[SevenNet-0 (machine-learned potential)] Ca5Bi2O2 [No. 123]: bulk modulus = 49 GPa
[r²SCAN+rVV10] InSiTe3 [No. 162]: bulk modulus = 27 GPa
[PBEsol] Ra2SrPtO6 [No. 225]: bulk modulus = 111 GPa
[PET-MAD-S 1.6+D3(BJ) (machine-learned potential)] SnGeTe4 [I-4]: bulk modulus = 19 GPa
[SevenNet-l3i5 (machine-learned potential)] Zn7S2Te5 [No. 160]: bulk modulus = 49 GPa
[PBEsol] Ba4GeTeIBr [P2/m]: bulk modulus = 22 GPa
[PBEsol] Sr2Ca2Mg [No. 139]: bulk modulus = 17 GPa
[r²SCAN] ordered AlSb0.75P0.25 [No. 215]: bulk modulus = 62 GPa
[PBEsol] MnIr4 [No. 87] (remark: not the ground state): bulk modulus = 308 GPa
[r²SCAN] BaIn2P2 [No. 12]: bulk modulus = 53 GPa
[MACE-MPA-0 (machine-learned potential)] Zr6PtPd [I4/mmm]: bulk modulus = 128 GPa
[PBEsol] RbLiH2BrCl3 [No. 1]: bulk modulus = 13 GPa
[PBEsol] Ta5Fe [C2/m]: bulk modulus = 218 GPa
[PBEsol] TiRuIr2O8 [No. 44]: bulk modulus = 277 GPa
[PBEsol] La4SiAs2Se [P2/m]: bulk modulus = 69 GPa
[PBEsol] ordered Cd0.2Hg0.8S0.4Se0.6 [No. 44]: bulk modulus = 55 GPa
[rigid-ion Morse (force field)] Ca4ZnO5 [I4]: bulk modulus = 119 GPa
[MACE-MPA-0 (machine-learned potential)] BaGa2Si2 [No. 63]: bulk modulus = 54 GPa
[PBEsol] Fe4CoGa [No. 123]: bulk modulus = 187 GPa
[Stillinger-Weber (force field)] ordered HgS0.4Se0.6 [No. 8]: bulk modulus = 58 GPa
[PET-MAD-S 1.6 (machine-learned potential)] ordered Cs0.5Rb0.5TcF6 [No. 166]: bulk modulus = 19 GPa
[PBEsol] Mg2Pt4Pd2B [No. 139]: bulk modulus = 192 GPa
[SevenNet-0 (machine-learned potential)] ordered YSb2O4Br0.5Cl0.5 [No. 139]: bulk modulus = 63 GPa
[r²SCAN] Sr4CaCdN2Bi2 [No. 123]: bulk modulus = 53 GPa
[MACE-MPA-0 (machine-learned potential)] ReIr4 [No. 87]: bulk modulus = 400 GPa
[PBEsol] Y2ZrZn3 [P-3m1]: bulk modulus = 79 GPa
[MACE-MPA-0 (machine-learned potential)] LaY2Fe8Ni [No. 160]: bulk modulus = 108 GPa
[EAM (force field)] TiCu2Al [No. 194]: bulk modulus = 78 GPa
[r²SCAN] ordered Ga0.5Al0.25In0.25P0.75As0.25 [No. 8]: bulk modulus = 79 GPa
[MACE-MPA-0 (machine-learned potential)] RuRhCr2P4 [Pm] (remark: not the ground state): bulk modulus = 156 GPa
[PET-OMat-S (machine-learned potential)] ordered Mg2RhSn0.5Ge0.5 [No. 187]: bulk modulus = 86 GPa
[PET-MAD-S 1.6 (machine-learned potential)] Cu3Au5In [No. 44]: bulk modulus = 114 GPa